DFT results

a single Cu adatom on Cu(100) with Ta in a quarter of its top layer by RPBE (remark: the same calculation in r2SCAN+rVV10 missed its lab check on metal adatoms; the adatom is partly embedded, or the surface buckles under it; the added element's arrangement is assumed) → adatom adsorption energy, E$_{ads}$ = E(slab+atom) − E(slab) − E(atom) -3.650 eV
a single Cu adatom on two layers of pseudomorphic Pt on Ir(111) by DFT (PBEsol) (remark: the same calculation in r2SCAN+rVV10 missed its lab check on metal adatoms; the added element's arrangement is assumed) → adatom adsorption energy, E$_{ads}$ = E(slab+atom) − E(slab) − E(atom) -3.486 eV
a single W adatom on Rh(100) by r2SCAN+rVV10 (remark: this method missed its lab check on metal adatoms; the adatom is metastable, as it's lower once it enters or rearranges the surface; the program warned about an electronic state) → adatom adsorption energy, E$_{ads}$ = E(slab+atom) − E(slab) − E(atom) -7.375 eV
a single W adatom on two layers of pseudomorphic Nb on W(110) by DFT (PBEsol) (remark: the same calculation in r2SCAN+rVV10 missed its lab check on metal adatoms; the added element's arrangement is assumed) → adatom adsorption energy, E$_{ads}$ = E(slab+atom) − E(slab) − E(atom) -6.199 eV
single Ru adatom on the Ta_0.75In_0.25 top layer of Ta(110) by DFT (PBEsol) (remark: the same calculation in r2SCAN+rVV10 missed its lab check on metal adatoms; the added element's arrangement is assumed) → adatom adsorption energy, E$_{ads}$ = E(slab+atom) − E(slab) − E(atom) -7.333 eV
a single Cu adatom on two layers of pseudomorphic Pt on Ru(0001) by DFT (PBEsol) (remark: the same calculation in r2SCAN+rVV10 missed its lab check on metal adatoms; the added element's arrangement is assumed) → adatom adsorption energy, E$_{ads}$ = E(slab+atom) − E(slab) − E(atom) -3.495 eV
nitrogen adatom on cobalt (0001) by RPBE (remark: not checked against measurements) → adatom adsorption energy, E$_{ads}$ = E(slab+atom) − E(slab) − E(atom) -5.116 eV
a single Cu adatom on Si(100)-(2×1), with one Cl on each dimer atom by HSE06+D3(BJ)//r2SCAN+rVV10 (remark: the same calculation in r2SCAN+rVV10 missed its lab check on metal adatoms; the adatom is metastable, as it's lower once it enters or rearranges the surface; may depend on the cell and k-mesh) → adatom adsorption energy, E$_{ads}$ = E(slab+atom) − E(slab) − E(atom) -1.792 eV